Computed values

Q: What does TPSS give for L12 TiAl3 (Pm-3m)?
A: The formation energy is -0.39 eV per atom.
Measurements on TiAl3 (I4/mmm) find a formation enthalpy of -146.44 kJ/mol (298 K).

Q: What does PW91 give for Li2TaAsO6 (#148) (remark: doubtful: it includes the strain energy of another functional's geometry)?
A: The formation energy is -2.08 eV per atom.

Q: What does MACE-MPA-0 (machine-learned potential) give for Ba2HfO4 (I4/mmm)?
A: The formation energy is -3.30 eV per atom.

Q: What does SevenNet-0 (machine-learned potential) give for Bi2OSeTe (#160) (remark: doubtful: it includes the strain energy of another functional's geometry)?
A: The formation energy is -0.47 eV per atom.

Task: estimate the RPBE result for CoPt3Si8 (#47) (remark: doubtful: it includes the strain energy of another functional's geometry).
Answer: formation energy -0.38 eV per atom

Q: What does DFT (r2SCAN) give for InGaAlAs3 (#186)?
A: The formation energy is -0.45 eV per atom.

Task: estimate the DFT (PBEsol) result for ReB2-type RuB2 (P63/mmc).
Answer: formation energy -0.31 eV per atom

Task: estimate the PBE+D3(BJ) result for MoNbS2Se2 (#156).
Answer: formation energy -0.92 eV per atom

Q: What does LAK give for SrPd2AsP (#107) (remark: doubtful: it includes the strain energy of another functional's geometry)?
A: The formation energy is -0.75 eV per atom.

Task: estimate the DFT (LDA) result for ordered Cd0.5Hg0.5S0.5Se0.5 (#156).
Answer: formation energy -0.38 eV per atom

Q: What does SevenNet-0 (machine-learned potential) give for MgCu2SiO4 (#164)?
A: The formation energy is -1.38 eV per atom.

Task: estimate the LAK result for Nb3AsP2 (#9) (remark: doubtful: it includes the strain energy of another functional's geometry).
Answer: formation energy -0.92 eV per atom

Task: estimate the PW91 result for RhNiAl2 (#12).
Answer: formation energy -0.57 eV per atom

Task: estimate the DFT (r2SCAN) result for MgSnO2 (#99) (remark: doubtful: it includes the strain energy of another functional's geometry).
Answer: formation energy -1.95 eV per atom

Task: estimate the DFT (PBE) result for MoSiC2 (#115) (remark: doubtful: it includes the strain energy of another functional's geometry).
Answer: formation energy 0.39 eV per atom

Q: What does DFT (LDA) give for IrAgCu2 (#10) (remark: doubtful: it includes the strain energy of another functional's geometry)?
A: The formation energy is 0.29 eV per atom.

Q: What does DFT (PBEsol) give for HgZn2S2Se (#44)?
A: The formation energy is -0.55 eV per atom.

Task: estimate the optB88-vdW result for Cs2ZrWCl6 (#164).
Answer: formation energy -1.65 eV per atom

Task: estimate the PBE+D3 result for Ag2S (#225).
Answer: formation energy -0.04 eV per atom
As measured, Ag2S (acanthite, P21/c) has a formation enthalpy of -32.6 kJ/mol (298.15 K).

Q: What does DFT (LDA) give for Hf4C3N (#221)?
A: The formation energy is -1.37 eV per atom.

Q: What does DFT (PBEsol) give for In3NSb2 (P3m1)?
A: The formation energy is 0.26 eV per atom.

Task: estimate the DFT (r2SCAN) result for Na2SnTeO6 (#148) (remark: doubtful: it includes the strain energy of another functional's geometry).
Answer: formation energy -1.67 eV per atom

Task: estimate the MACE-MPA-0 (machine-learned potential) result for ScCu2GaO4 (#164).
Answer: formation energy -1.97 eV per atom

Q: What does MACE-MPA-0 (machine-learned potential) give for ordered CdIn0.5Ga1.5O4 (#166)?
A: The formation energy is -1.74 eV per atom.

Q: What does DFT (PBE) give for hexagonal BaTiS3 (#194)?
A: The formation energy is -1.69 eV per atom.

Q: What does DFT (LDA) give for Bi2Sb2SeTe5 (R3m) (remark: doubtful: it includes the strain energy of another functional's geometry)?
A: The formation energy is -0.21 eV per atom.

Task: estimate the DFT (PBEsol) result for Ag2GaFeTe4 (I-4) (remark: doubtful: it includes the strain energy of another functional's geometry).
Answer: formation energy -0.03 eV per atom

Q: What does DFT (PBEsol) give for Pd3NiGeSi3 (#6)?
A: The formation energy is -0.56 eV per atom.

Task: estimate the MACE-MPA-0 (machine-learned potential) result for FeCoPt2 (#225) (remark: not the ground state).
Answer: formation energy -0.01 eV per atom

Task: estimate the PBE+D3(BJ) result for SnZnO2 (#99).
Answer: formation energy -1.15 eV per atom

Q: What does PET-OMat-S (machine-learned potential) give for ordered Ti0.5Hf0.5N (#187)?
A: The formation energy is -1.65 eV per atom.

Task: estimate the SevenNet-l3i5 (machine-learned potential) result for Pt2Cu3Al3 (P-6m2).
Answer: formation energy -0.52 eV per atom